zinc-blende CdTe (#216), V_Te–H_i center, charge -1, atom: Cd with 1 Cd at 2.77 Å and 3 Te at 2.94 to 3.25 Å, 2.2 Å from the defect by r2SCAN ΔSCF (remark: such values missed their lab check, which had only other elements) → Cd 3d core-level binding energy shift from the defect-free crystal -0.62 eV, initial-state Cd 3d binding-energy shift with respect to the pristine crystal -0.57 eV, screening contribution to the Cd 3d binding-energy shift with respect to the pristine crystal -0.05 eV